Calculated properties

compound & case & theory & remark & total energy relative to the ferroelectric orthorhombic phase (Pca21) [meV per formula unit] \\
\hline
antipolar orthorhombic (Pbca) ZrO2 with Ga on 6.25% of the cation sites and Nb on 6.25% of the cation sites & stress-free, one quasi-random Zr28Ga2Nb2O64 cell & DFT (PBEsol) & not checked against measurements & 5.3 \\